Compound & System & Theory & Remark & Energy relative to the bulk monoclinic (P21/c) phase and free H2O at 0 K [meV per cation] & Energy of the crystal that it was cut from relative to the bulk monoclinic (P21/c) phase [meV per cation] \\
\hline
a free-standing (101) film of 5 cation layers cut from tetragonal (P42/nmc) Hf0.5Zr0.5O2 & indexed on a 3.6 × 3.6 × 5.2 Å cell, Hf and Zr in alternate planes, with 5 H2O taken up on each face per 45 Å² cell & one-shot HSE06 on r²SCAN+rVV10 orbitals and geometries & not checked against measurements & 19.2 & 125.9 \\